First-principles data

SrIrPdGe2 (space group I-4m2) by r2SCAN -> Ir 5d electron count per atom (filled states) 8.2, occupied Ir 5d band center relative to the Fermi level -3.06 eV, Pd 4d electron count per atom (filled states) 9.3, occupied Pd 4d band center relative to the Fermi level -3.93 eV, Ge 4s electron count per atom (filled states) 1.5, occupied Ge 4s band center relative to the Fermi level -9.22 eV
C$_{10}$H$_{11}$NO$_{2}$S (space group P$\bar{1}$) by r2SCAN+rVV10 -> N 2p electron count per atom (filled states) 2.9, mean energy of the filled nitrogen 2p states measured from the valence band edge -4.19 eV, S 3p electron count per atom (filled states) 3.9, mean energy of the filled sulfur 3p states measured from the valence band edge -2.55 eV